DFT results

With r2SCAN+rVV10, we obtain for the reaction Nb-O + HF → Nb-F + H-O of one molecule with one Nb-O bond in non-crystalline Nb2O5 (prior to gas exposure, at one typical 1.83 Å bond between the Nb to be attacked (bound to 5 O) and the leaving O (bound to 2 Nb, bond angle 136°)) (remark: a learned potential made the glass) an attacked-Nb Bader charge of 2.83 e and a QTAIM charge of the leaving O atom of -1.10 e.